Computed values

r2SCAN run on CaMgAgGe2 (I-4m2) finished: reflectance at 450 nm = 49 %, reflectance at 550 nm = 46 %, reflectance at 633 nm = 43 %, reflectance at 650 nm = 43 %
r2SCAN run on Ta2Nb3Mo (Cmmm) finished: reflectance at 450 nm = 55 %, reflectance at 550 nm = 54 %, reflectance at 633 nm = 55 %, reflectance at 650 nm = 55 %
r2SCAN run on SrZrCu4Al2 (P-6m2) finished: reflectance at 450 nm = 52 %, reflectance at 550 nm = 52 %, reflectance at 633 nm = 49 %, reflectance at 650 nm = 50 %
r2SCAN run on Sc2RuSn (P4/mmm) finished: reflectance at 450 nm = 49 %, reflectance at 550 nm = 51 %, reflectance at 633 nm = 57 %, reflectance at 650 nm = 58 %
r2SCAN run on Sr3Cu4Sn4 (Immm) finished: reflectance at 450 nm = 39 %, reflectance at 550 nm = 49 %, reflectance at 633 nm = 50 %, reflectance at 650 nm = 50 %
r2SCAN run on Y2Ru5SnB2 (P4/mbm) finished: reflectance at 450 nm = 42 %, reflectance at 550 nm = 38 %, reflectance at 633 nm = 44 %, reflectance at 650 nm = 45 %
r2SCAN run on NiAs-type VP (P63/mmc) finished: reflectance at 450 nm = 45 %, reflectance at 550 nm = 47 %, reflectance at 633 nm = 51 %, reflectance at 650 nm = 52 %
r2SCAN run on ThRu3Si2 (P6/mmm) finished: reflectance at 450 nm = 46 %, reflectance at 550 nm = 51 %, reflectance at 633 nm = 55 %, reflectance at 650 nm = 55 %
r2SCAN run on Ca2Au6Si3 (P-62m) finished: reflectance at 450 nm = 52 %, reflectance at 550 nm = 57 %, reflectance at 633 nm = 64 %, reflectance at 650 nm = 64 %
r2SCAN run on Mg3AgIn2 (P4/mmm) finished: reflectance at 450 nm = 81 %, reflectance at 550 nm = 82 %, reflectance at 633 nm = 84 %, reflectance at 650 nm = 83 %
r2SCAN run on Y6SnAs2S3 (C2/m) finished: reflectance at 450 nm = 30 %, reflectance at 550 nm = 28 %, reflectance at 633 nm = 30 %, reflectance at 650 nm = 30 %
r2SCAN run on SrCaIr2 (Amm2) finished: reflectance at 450 nm = 39 %, reflectance at 550 nm = 39 %, reflectance at 633 nm = 35 %, reflectance at 650 nm = 35 %
r2SCAN run on HfCoNiSn (F-43m) finished: reflectance at 450 nm = 43 %, reflectance at 550 nm = 44 %, reflectance at 633 nm = 40 %, reflectance at 650 nm = 43 %
r2SCAN run on CoFeN2 (R3m) finished: reflectance at 450 nm = 51 %, reflectance at 550 nm = 55 %, reflectance at 633 nm = 55 %, reflectance at 650 nm = 55 %
r2SCAN run on Ca2Y2Zn3 (R-3m) finished: reflectance at 450 nm = 44 %, reflectance at 550 nm = 42 %, reflectance at 633 nm = 47 %, reflectance at 650 nm = 49 %
r2SCAN run on PrGa6 (P4/nbm) finished: reflectance at 450 nm = 63 %, reflectance at 550 nm = 62 %, reflectance at 633 nm = 64 %, reflectance at 650 nm = 63 %
r2SCAN run on Sr2NiSn2 (C2/m) finished: reflectance at 450 nm = 39 %, reflectance at 550 nm = 43 %, reflectance at 633 nm = 49 %, reflectance at 650 nm = 49 %
r2SCAN run on La3Pt8Bi (R3m) finished: reflectance at 450 nm = 54 %, reflectance at 550 nm = 53 %, reflectance at 633 nm = 53 %, reflectance at 650 nm = 52 %
r2SCAN run on Ca2Mg (I4/mmm) finished: reflectance at 450 nm = 53 %, reflectance at 550 nm = 67 %, reflectance at 633 nm = 78 %, reflectance at 650 nm = 79 %
r2SCAN run on ScNi5Zn7 (Imm2) finished: reflectance at 450 nm = 55 %, reflectance at 550 nm = 57 %, reflectance at 633 nm = 62 %, reflectance at 650 nm = 62 %
r2SCAN run on Ca3Ag8Bi (R3m) finished: reflectance at 450 nm = 58 %, reflectance at 550 nm = 60 %, reflectance at 633 nm = 65 %, reflectance at 650 nm = 66 %
r2SCAN run on FeCu3 (P-6m2) finished: reflectance at 450 nm = 57 %, reflectance at 550 nm = 59 %, reflectance at 633 nm = 62 %, reflectance at 650 nm = 63 %
r2SCAN run on MgIn(BO3)2 (R-3) finished: reflectance at 450 nm = 5 %, reflectance at 550 nm = 9 %, reflectance at 633 nm = 7 %, reflectance at 650 nm = 7 %
r2SCAN run on ScRu2Al10 (Cmcm) finished: reflectance at 450 nm = 53 %, reflectance at 550 nm = 56 %, reflectance at 633 nm = 58 %, reflectance at 650 nm = 58 %